First-principles data

compound & symmetry & functional & result \\
\hline
Y$_{2}$Ni$_{2}$Zn$_{15}$ & R$\bar{3}$m & r²SCAN & field gradient Vzz (Y) -1.31 ×10²¹ V/m²; field gradient's asymmetry (Y) 0.00; field gradient Vzz (Ni) -2.05 ×10²¹ V/m²; field gradient's asymmetry (Ni) 0.00; quadrupole coupling size (Ni) 8.03 MHz; highest NQR line (Ni) 4.02 MHz \\
Cs2TeBr4Cl2 & I4/mmm & r2SCAN+rVV10 & mean Bader basin volume (Cs) 37.6 Å³; mean Bader basin volume (Te) 18.5 Å³; mean Bader basin volume (Br) 37.2 Å³; mean Bader basin volume (Cl) 32.7 Å³ \\
RbK3(TeO3)2 & P321 & r²SCAN & formation energy -1.62 eV/atom \\
LaScZn$_{2}$Al$_{2}$ & P$\bar{3}$m1 & r²SCAN & colour CIELAB (L*) 77; colour CIELAB (a*) -1; colour CIELAB (b*) 4; colour CIELAB (C*) 4 \\
Cd$_{3}$AsI$_{2}$Cl & Pm & r2SCAN+rVV10 shifted to the HSE06 gap & theoretical onset above band gap 0.12 eV; onset of direct absorption at 10 per μm 3.02 eV; direct absorption at 589 nm 2.3 per μm; efficiency of an ideal solar cell 0.5 μm thick by direct absorption 23.9 % \\
Mg$_{5}$Pd$_{6}$Au & Immm & r²SCAN & nearest neighbours (Mg–Pd) 2.66 Å; nearest neighbours (Pd–Au) 2.82 Å \\
Sc$_{5}$Ga$_{4}$ & C2/m & r²SCAN & plasma frequency 2.32 eV; rms Fermi velocity 2.71 ×10⁵ m/s; resistivity times mean free path 26.2 ×10⁻¹⁶ Ω m²; lowest plasma frequency 1.98 eV; highest plasma frequency 2.66 eV; resistivity times mean free path along best axis 19.6 ×10⁻¹⁶ Ω m² \\
BiGa2Te4 & I4/m & r2SCAN+rVV10 shifted to the HSE06 gap & refractive index at 589 nm (across c) 4.06; refractive index at 589 nm (along c) 3.56 \\
PtPuBr$_{6}$ & C2/m & r2SCAN+rVV10 & electron mass (at 8° from [10−1]) 1.9 m_e; electron mass (at 8° from [101]) 20 m_e; electron mass (along b) 36 m_e \\
Ra3PaO6 & R-3 & r²SCAN & states at the Fermi level 0.45 per eV per atom \\
Hf6WBi2 & P-62m & r²SCAN & states at the Fermi level 0.57 per eV per atom \\
PdCuAl2 & P4/mmm & r²SCAN & states at the Fermi level per eV per atom of its element (Pd 4d) 0.12; states at the Fermi level per eV per atom of its element (Cu 3d) 0.058; states at the Fermi level per eV per atom of its element (Al 3p) 0.21 \\